DFT-r2SCAN run on hexagonal YPd2Al (P6_3/mmc), [11-20]–[1-100] shear strain: +2.25% finished: lowest optical phonon at the zone centre (negative if imaginary) = 74.27 cm⁻¹
DFT-PBEsol run on tetragonal Au2In2BiSb (P-4m2) finished: lowest optical phonon at the zone centre (negative if imaginary) = 42.43 cm⁻¹
DFT-r2SCAN run on rhombohedral RbLi2SbBr6 (R-3) finished: lowest optical phonon at the zone centre (negative if imaginary) = 40.00 cm⁻¹
r2SCAN+D4 run on tetragonal AlGa2PAs2 (I-4m2) finished: lowest optical phonon at the zone centre (negative if imaginary) = 87.66 cm⁻¹, mean electronic relative permittivity = 9.532, long-wavelength refractive index (mean over directions) = 3.087
DFT-r2SCAN run on rhombohedral Sc3S2 (R-3m), [11-20]–[0001] shear strain: +2.25% finished: lowest optical phonon at the zone centre (negative if imaginary) = 129.5 cm⁻¹
DFT (LDA) run on quartz (SiO2) (P3_221) finished: lowest optical phonon at the zone centre (negative if imaginary) = 131.5 cm⁻¹
DFT-r2SCAN run on hexagonal Pb2SeTe (P-6m2) finished: lowest optical phonon at the zone centre (negative if imaginary) = 18.16 cm⁻¹
HSE06+D3 run on 1T-PtS2, [1-100]–[0001] shear strain: +2.25% finished: lowest optical phonon at the zone centre (negative if imaginary) = 325.9 cm⁻¹